[r2SCAN + SOC] LaMg2Ni9 [R-3m]: orbital moments (spins along a, La) = -0.005 μB
[HSE06 + SOC] Ni2Sc2O7 [Fd-3m], holes: Seebeck coefficient at 600 K (doping 1e+18 per cm³) = 787 μV/K, Seebeck coefficient at 600 K (doping 1e+19 per cm³) = 589 μV/K, Seebeck coefficient at 600 K (doping 1e+20 per cm³) = 391 μV/K, Seebeck coefficient at 600 K (doping 1e+21 per cm³) = 200 μV/K
[r2SCAN] FePt2Cu2 [C2/m]: field gradient Vzz (Pt) = -7.00 ×10²¹ V/m², field gradient's asymmetry (Pt) = 0.42
[r2SCAN+rVV10] CuAu(101) on Mo2C(101) (ζ-Fe2N structure): work of separation = 2.76 J/m²
[DD-RSH-CAM] 2H-tungsten telluride, vacancy on the tellurium sublattice: transition level above valence band (0/-1) = 0.97 eV, transition level below conduction band (0/-1) = 0.23 eV
[r2SCAN] Zr3AuZn8 [R3m]: Curie Weiss temperature = 251 K, spin wave stiffness = 450 meV Å², exchange stiffness = 1.6 pJ/m
[r2SCAN with HSE06 band edges] Ag3Sb/InAlAs2 (001) (remark: this method failed its lab check): electron barrier = 0.63 eV
[r2SCAN+U] iron(II) dithionate [P-1], 300 K: lattice thermal conductivity (a) = 3.2 W/(m K), lattice thermal conductivity (b) = 2.2 W/(m K), lattice thermal conductivity (c) = 2.3 W/(m K)
[r2SCAN shifted to the HSE06 gap] CrGeOS [P1]: computed onset above band gap = 0.24 eV, onset of direct absorption at 10 per μm = 1.79 eV, direct absorption at 589 nm = 15 per μm, efficiency of an ideal solar cell 0.5 μm thick by direct absorption = 23.5 %
[r2SCAN+rVV10 with HSE06 band edges] cubic C (100)/ZnSe (100) junction: valence offset (film less substrate) = -0.09 eV, conduction offset (film less substrate) = 2.87 eV
[r2SCAN] AgRuO3 [R-3c]: Neel temperature = 129 K, mean field temperature = 380 K, Curie Weiss temperature = -645 K, magnon bandwidth = 67 meV, fastest magnon speed = 20 km/s, slowest magnon speed = 8.4 km/s
[r2SCAN + SOC] FeNi8Si2 [Immm]: orbital moments (spins along b, Fe) = 0.049 μB, orbital moments (spins along a, Fe) = 0.051 μB
[r2SCAN+rVV10] LaNi2 (111)/CsS (010) junction: interface dipole = 0.70 eV
[r2SCAN with HSE06 band edges] ScInO3 [R-3], magnesium substitutional on scandium, at the allowed chemical potentials that minimize its formation energy: formation energy with Fermi level in mid gap = 0.42 eV
[r2SCAN + SOC] GdPtSb [F-43m]: magnetic anisotropy constant = -0.91 MJ/m³, magnetic anisotropy energy = -0.41 meV per magnetic atom
[r2SCAN + SOC] Mn2AuN [P21/m]: magnetic anisotropy constant = 2.03 MJ/m³, magnetic anisotropy energy = 0.33 meV per magnetic atom
[r2SCAN] LaRhPt2 [R-3m]: field gradient Vzz (Pt) = -21.6 ×10²¹ V/m², field gradient's asymmetry (Pt) = 0.53
[r2SCAN + SOC] MnRhPtCu [F-43m]: orbital moments (spins along [110], Pt) = 0.013 μB
[r2SCAN] CaAu2Ga [Pnma], 197Au Mössbauer spectrum: quadrupole splitting (Au) = -2.71 mm/s, field gradient Vzz (Au) = -24.6 ×10²¹ V/m², field gradient's asymmetry (Au) = 0.49
[r2SCAN] amorphous Sr0.7Sc0.3O1.15 on GaN (remark: a learned potential made the glass): insulator density = 4.094 g/cm³, insulator's optical permittivity = 3.375
[r2SCAN with HSE06 band edges] silver hexafluoroantimonate(V) [Ia-3], nickel substitutional on antimony (remark: further charges may be stable): classical barrier to nonradiative capture (hole capture at charge -2) = 0.47 eV
[r2SCAN+rVV10] LaPtSb [P63/mmc]: field gradient Vzz (Pt) = 37.2 ×10²¹ V/m², field gradient's asymmetry (Pt) = 0.00
[r2SCAN + SOC] CaY2Co [P4/mmm]: magnetic anisotropy constant = -0.041 MJ/m³, magnetic anisotropy energy = -0.029 meV per magnetic atom
[r2SCAN] SrPtN [P42/mmc]: daylight through a 10 nm film = 63 %
[DD-RSH-CAM] AgCu2NbSe4 [P-42m], magnesium substitutional on copper (remark: further charges may be stable): transition level above valence band (0/-1) = 2.09 eV, transition level below conduction band (0/-1) = 0.38 eV
[r2SCAN+rVV10] Fe(SO4)2 [P-1]: magnetic moment = 0.00 μB/atom
[r2SCAN+rVV10 with HSE06 band edges] vertical BiTeI/MoS2 heterostructure of monolayers: electron barrier from the lower sheet into the upper = -1.173 eV
[r2SCAN] Ag4Au4Ge [I4/mmm], 197Au Mössbauer spectrum: quadrupole splitting (Au) = -0.32 mm/s, field gradient Vzz (Au) = -2.99 ×10²¹ V/m², field gradient's asymmetry (Au) = 0.14
[HSE06] zinc-blende boron phosphide, phosphorus antisite on the boron site (remark: further charges may be stable): transition level above valence band (+2/+1) = 1.11 eV, transition level below conduction band (+2/+1) = 0.85 eV
[r2SCAN+rVV10] Sc2C (10-10)/trigonal SiO2 (10-10) junction: interface dipole = -0.57 eV
[HSE06] marcasite iron(II) disulfide, interstitial hydrogen atom (remark: further charges may be stable): transition level above valence band (+1/-1) = 1.39 eV, transition level below conduction band (+1/-1) = 0.84 eV
[r2SCAN with HSE06 band edges] hafnia [Pca21], fluorine substitutional on oxygen, 4a site at x = 0.13, y = 0.43, z = 0.36, growth conditions giving the lowest defect formation energy: formation energy with Fermi level at valence band top (charge 0) = 1.14 eV